First-principles data

Task: estimate the r²SCAN result for CuAgBaS2 (Cmme).
Answer: B/G 3.30, longitudinal wave velocity 3.73 km/s, shear sound velocity 1.73 km/s, mean sound speed 1.95 km/s, Debye temperature (Θ_D) 207 K and minimum lattice thermal conductivity 0.51 W/(m·K)

Q: What does r²SCAN give for SnSiP3 (Pnma)?
A: The interband ε_2 at 3 eV is 17 and the interband ε_2 at 5 eV is 14.

Task: estimate the r²SCAN result for CeNdN2 (R-3m).
Answer: density of states at the Fermi level 0.52 per eV per atom

Q: What does r²SCAN give for MgPdAuGa (Pmmm)?
A: The intraband plasma frequency is 8.02 eV, the Fermi velocity v_F (rms) is 11.8 ×10⁵ m/s, the product of electrical resistivity ρ and carrier mean free path λ is 9.15 ×10⁻¹⁶ Ω m², the minimum plasma frequency is 7.42 eV, the highest plasma frequency ω_p in any direction is 8.55 eV and the ρλ along the most favorable axis is 8.56 ×10⁻¹⁶ Ω m².

Q: What does r²SCAN give for FeAu4 (I4/mmm)?
A: The nearest-neighbour Fe–Au distance is 2.73 Å and the smallest gold–gold separation d_min is 2.87 Å.

Q: What does HSE06 give for Ce2Li2As2O (I4/mmm)?
A: The calculated energy gap is 0.15 eV.

Q: What does r²SCAN+U give for Mn2Sr3O5Cl2 (I4/mmm)?
A: The V/N is 15.5 Å^3/atom.

Q: What does r²SCAN give for Pt8Ga2Sn (C2/m)?
A: The density of states at the Fermi level is 0.47 per eV per atom.

Q: What does r²SCAN give for Cu2GdO4 (I41/a)?
A: The second-order elastic constant C11 is 244 GPa, the second-order elastic constant C12 is 108 GPa, the second-order elastic constant C13 is 121 GPa, the second-order elastic constant C33 is 396 GPa, the second-order elastic constant C44 is 65.8 GPa and the second-order elastic constant C66 is 51.5 GPa.

Q: What does r²SCAN shifted to the HSE06 gap give for ThLi2As2 (P-3m1)?
A: The n_⊥c (λ = 589 nm) is 4.46 and the index of refraction for c-polarized light (589 nm) is 3.74.

Task: estimate the r²SCAN result for VB (vanadium monoboride) (Pnma).
Answer: unscreened plasma energy of the conduction electrons 3.59 eV, minimum principal-axis bare plasma energy ħω_p,min 3.22 eV, position of the lowest plasmon resonance 11.18 eV, solar absorptance α_s (opaque) 43 %, visible transmittance T_vis at a film thickness of 10 nm 21 % and spectral width of the indefinite-permittivity range 0.00 eV

Task: estimate the r²SCAN result for Ni12CeB6 (Cmc21).
Answer: magnetic moment per atom 0.00 Bohr magnetons per atom